DFT (LDA) gives YAuCuIn [Imm2] an electronic DOS in a window of about ±0.4 eV centered on the Fermi energy of 0.390 states/eV per atom. DFT-r2SCAN predicts that YMoO₄ [C2/c] has an electronic DOS in a window of about ±0.4 eV centered on the Fermi energy of 0.188 states/eV per atom, a spin polarisation in the vicinity of the Fermi level of 97.65 % and a highest zone-center phonon frequency of the computed cell of 804.3 cm⁻¹. AM05 predicts that W₂Mo₂Si₇Ge [I4mm] has an electronic DOS in a window of about ±0.4 eV centered on the Fermi energy of 0.135 states/eV per atom. DFT (LDA) gives Ni9GaGe2 [P-3m1] an electronic DOS in a window of about ±0.4 eV centered on the Fermi energy of 0.935 states/eV per atom and a maximum site-projected spin moment of 0.000 μB. DFT-r2SCAN predicts that D022 VNi₃ [I4/mmm] has an electronic DOS in a window of about ±0.4 eV centered on the Fermi energy of 0.766 states/eV per atom. DFT-HSE06 predicts that Al₃GaN₂AsSb [Pmm2] has an electronic DOS in a window of about ±0.4 eV centered on the Fermi energy of 0.113 states/eV per atom and a highest zone-center phonon frequency of the computed cell of 788.0 cm⁻¹. mBEEF predicts that HfZr₂As₄ [I4̄2d] has an electronic DOS in a window of about ±0.4 eV centered on the Fermi energy of 0.205 states/eV per atom and an E_mix (ref. Hf₃As₄ and Zr₃As₄, both I4̄3d) of -0.596 meV atom⁻¹. DFT-r2SCAN predicts that CrTiAs₂ [P3̄m1] has an electronic DOS in a window of about ±0.4 eV centered on the Fermi energy of 0.548 states/eV per atom, a highest zone-center phonon frequency of the computed cell of 306.8 cm⁻¹ and a maximum site-projected spin moment of 3.026 μB. SCAN predicts that Zr₂O [P3̄m1] has an electronic DOS in a window of about ±0.4 eV centered on the Fermi energy of 0.321 states/eV per atom. DFT-r2SCAN predicts that Ti₃Mo₂WGe₂Si [Amm2] has an electronic DOS in a window of about ±0.4 eV centered on the Fermi energy of 0.715 states/eV per atom, a highest zone-center phonon frequency of the computed cell of 458.3 cm⁻¹ and an E_mix (ref. Ti₃Mo₃Ge₂Si and Ti₃W₃Ge₂Si, both P6̄2m) of -1.211 meV atom⁻¹. DFT-HSE06 gives La₆Sc₂SO [Fm3̄m] an electronic DOS in a window of about ±0.4 eV centered on the Fermi energy of 0.934 states/eV per atom, a Voigt–Reuss–Hill shear modulus of 27.48 GPa, a polycrystalline Young's modulus (Hill) of 69.99 GPa, a highest zone-center phonon frequency of the computed cell of 322.9 cm⁻¹, a Poisson's ratio (Voigt–Reuss–Hill average) of 0.274 and a longitudinal sound velocity v_l (polycrystalline) of 4.092 km/s. r2SCAN+D3(BJ) predicts that Pt₃Te₅Se [R3] has an electronic DOS in a window of about ±0.4 eV centered on the Fermi energy of 0.355 states/eV per atom, a highest zone-center phonon frequency of the computed cell of 178.8 cm⁻¹ and an E_mix (ref. PtSe₂ and PtTe₂, both P3̄m1) of 10.17 meV atom⁻¹. DFT-r2SCAN gives Mn₃NiN [P4̄m2] an electronic DOS in a window of about ±0.4 eV centered on the Fermi energy of 0.471 states/eV per atom, a highest zone-center phonon frequency of the computed cell of 669.5 cm⁻¹ and a maximum site-projected spin moment of 3.260 μB. vdW-DF-cx predicts that Au₂SnTe₃ [Cmc2₁] has an electronic DOS in a window of about ±0.4 eV centered on the Fermi energy of 0.424 states/eV per atom. vdW-DF-cx gives Cd₃Hg₃S₂Se₄ [P3̄m1] an electronic DOS in a window of about ±0.4 eV centered on the Fermi energy of 0.353 states/eV per atom. SCAN predicts that Mg₃Cu₃S₄Te₂ [P3m1] (at 4 gigapascals) has an electronic DOS in a window of about ±0.4 eV centered on the Fermi energy of 0.520 states/eV per atom. DFT-HSE06 gives SrRu₂GeP [I4mm] an electronic DOS in a window of about ±0.4 eV centered on the Fermi energy of 0.333 states/eV per atom. r2SCAN+SOC predicts that Sn₂CGe [P3m1] has an electronic DOS in a window of about ±0.4 eV centered on the Fermi energy of 0.160 states/eV per atom. mBEEF gives W₃VSi₂C₆ [P3m1] (at 2.5 gigapascals) an electronic DOS in a window of about ±0.4 eV centered on the Fermi energy of 0.469 states/eV per atom. DFT-r2SCAN gives Nb₂GaB [Cm] an electronic DOS in a window of about ±0.4 eV centered on the Fermi energy of 0.350 states/eV per atom and a highest zone-center phonon frequency of the computed cell of 682.9 cm⁻¹. optB88-vdW predicts that CoRh3As4 [Pm] has an electronic DOS in a window of about ±0.4 eV centered on the Fermi energy of 0.566 states/eV per atom and an E_mix (ref. RhAs and CoAs, both Pnma) of 18.97 meV atom⁻¹. DFT-r2SCAN gives AlB2-type YB₂ an electronic DOS in a window of about ±0.4 eV centered on the Fermi energy of 0.293 states/eV per atom, a Voigt–Reuss–Hill shear modulus of 156.7 GPa, a polycrystalline Young's modulus (Hill) of 358.1 GPa, an elastic stiffness c11 of 367.7 GPa, an elastic stiffness c12 of 51.16 GPa and an elastic stiffness c13 of 77.51 GPa. DFT-HSE06 predicts that Ag4Al [I4/m] has an electronic DOS in a window of about ±0.4 eV centered on the Fermi energy of 0.253 states/eV per atom. WC predicts that hexagonal close-packed Al has an electronic DOS in a window of about ±0.4 eV centered on the Fermi energy of 0.420 states/eV per atom. DFT-r2SCAN predicts that Mo₃Mn₃Ir₃SiGe₂ [Imm2] (remark: doubtful) has an electronic DOS in a window of about ±0.4 eV centered on the Fermi energy of 0.318 states/eV per atom, a spin polarisation in the vicinity of the Fermi level of 63.57 %, a highest zone-center phonon frequency of the computed cell of 294.5 cm⁻¹, a maximum site-projected spin moment of 3.220 μB and an E_mix (ref. MoMnIrSi and MoMnIrGe, both F4̄3m) of 0.463 meV atom⁻¹. rVV10 gives HfZrTiSe6 [Cm] an electronic DOS in a window of about ±0.4 eV centered on the Fermi energy of 0.255 states/eV per atom and a highest zone-center phonon frequency of the computed cell of 248.7 cm⁻¹. DFT-PBEsol predicts that PtAu₂ [P3̄m1] has an electronic DOS in a window of about ±0.4 eV centered on the Fermi energy of 0.428 states/eV per atom and a highest zone-center phonon frequency of the computed cell of 172.4 cm⁻¹. DFT-PBEsol predicts that Ti₇NbC₄ [R3m] has an electronic DOS in a window of about ±0.4 eV centered on the Fermi energy of 0.580 states/eV per atom, a Voigt–Reuss–Hill shear modulus of 72.11 GPa, a polycrystalline Young's modulus (Hill) of 186.1 GPa, an elastic stiffness c11 of 272.4 GPa, an elastic stiffness c12 of 96.43 GPa and an elastic stiffness c13 of 72.43 GPa. DFT-r2SCAN predicts that Al₄Sb₃As [Pm3̄m] (remark: doubtful) has an electronic DOS in a window of about ±0.4 eV centered on the Fermi energy of 0.444 states/eV per atom. r2SCAN+D3(BJ) predicts that Nb4Pt [Fmmm] has an electronic DOS in a window of about ±0.4 eV centered on the Fermi energy of 0.966 states/eV per atom. DFT-PBEsol predicts that MnPtO₄ [I4₁md] (remark: not the ground state) has an electronic DOS in a window of about ±0.4 eV centered on the Fermi energy of 0.366 states/eV per atom, a spin polarisation in the vicinity of the Fermi level of 32.22 % and a maximum site-projected spin moment of 2.415 μB. LDA+SOC predicts that AlB2-type ScB₂ [P6/mmm] has an electronic DOS in a window of about ±0.4 eV centered on the Fermi energy of 0.305 states/eV per atom.